First-principles data

[r2SCAN+rVV10 on rev-vdW-DF2 geometries] hydroxylated wurtzite ZnO(0001), with 5.6 bridging OH per nm², ordered monolayer of the aminosilane C8H21NSi (O-H* + R-SiMe2(NMe2) → O-SiMe2R* + HNMe2, R = butyl), 2.77 molecules per nm², 1 per cell (remark: not checked against measurements; the polar slab has an unscreened field): ΔE_rxn per molecule (vs uncoated surface + gas, negative if favourable) = -1.26 eV
[rev-vdW-DF2] bare Al(111), ordered monolayer of the carboxylic acid C9H18O2 (R-COOH → RCOO* + ½ H2, R = octyl), 3.63 molecules per nm², 1 per cell (remark: not checked against measurements; a thicker slab binds a little more weakly): ΔE_rxn per molecule (vs uncoated surface + gas, negative if favourable) = -2.38 eV, area-normalized reaction energy with respect to the uncoated substrate and the vapor (negative values favorable) = -8.6 eV/nm²
[r2SCAN+rVV10 on rev-vdW-DF2 geometries] clean Pt(111), ordered monolayer of the sulfonic acid C12H26O3S (R-SO3H → RSO3* + ½ H2, R = dodecyl), grafting density 3.75 molecules/nm², 1 per simulation cell (remark: not checked against measurements): ΔE_rxn per molecule (vs uncoated surface + gas, negative if favourable) = -1.59 eV, work function of the bare surface = 5.84 eV
[BEEF-vdW on rev-vdW-DF2 geometries] bare rutile SnO2(110), ordered monolayer of the alcohol C4H10O (R-OH → RO* + H*, R = butyl, H* on a surface anion), 3.11 molecules per nm², 2 per cell (remark: not checked against measurements; sensitive to the slab's thickness): ΔE_rxn per molecule (vs uncoated surface + gas, negative if favourable) = -1.55 eV
[r2SCAN+rVV10 on rev-vdW-DF2 geometries] clean Ir(111), ordered monolayer of the sulfonic acid C6H6O3S (R-SO3H → RSO3* + ½ H2, R = phenyl), grafting density 5.24 molecules/nm², 2 per simulation cell (remark: not checked against measurements; a thicker slab probably binds a little more strongly): ΔE_rxn per molecule (vs uncoated surface + gas, negative if favourable) = -1.58 eV
[BEEF-vdW on rev-vdW-DF2 geometries] clean (101) facet of anatase-phase TiO2, ordered monolayer of the carboxylic acid C12H25NO2 (R-COOH → RCOO* + H*, R = 11-aminoundecyl, H* on a surface anion), grafting density 2.58 molecules/nm², 1 per simulation cell (remark: not checked against measurements): ΔE_rxn per molecule (vs uncoated surface + gas, negative if favourable) = -1.62 eV
[BEEF-vdW on rev-vdW-DF2 geometries] clean GaN(10-10) surface, ordered monolayer of the carboxylic acid C19H38O2 (R-COOH → RCOO* + H*, R = octadecyl, H* on a surface anion), grafting density 3.04 molecules/nm², 1 per simulation cell (remark: not checked against measurements): ΔE_rxn per molecule (vs uncoated surface + gas, negative if favourable) = -4.35 eV